Q: What does detailed balance with unit sticking on optB88-vdW//rev-vdW-DF2 give for AlH2Cp adsorbed on Al/Ir-terminated IrAl(110) (remark: the same calculation in rev-vdW-DF2 missed its lab check on binding energies; a bond is so stretched that an adsorbate may be little more than its pieces)?
A: The log10 of the desorption rate constant in s⁻¹ (200 °C) is -19.3, the log10 of the desorption rate constant in s⁻¹ (300 °C) is -12.6 and the log10 of the desorption rate constant in s⁻¹ (400 °C) is -7.8.

Q: What does r2SCAN give for an O atom (neighbours Ga at 1.82 Å (which has 4 O), In at 2.13 Å (5 O), In at 2.34 Å (6 O); 3.25 Å from the defect) at an O vacancy holding two H (charge 0; as two H on metals; the missing O was bonded to 2 In and 1 Ga; nearest metals Ga at 1.9 Å, In at 2.1 Å, In at 2.2 Å, Ga at 3.6 Å and In at 3.7 Å) in a-InGaO (In:Ga = 1:1) (remark: such values missed their lab check; a learned potential made the glass; the sign means little, as η is near 1)?
A: The quadrupole coupling C_Q of ¹⁷O is -3.89 MHz and the field-gradient asymmetry η is 0.90.